Calculated properties

PBEsol with ACBN0's U's gives Li₂MnSiO₄ in Pmn2₁ a mean Hubbard parameter U for the p states of the most electronegative anion (ACBN0) of 8.4 eV.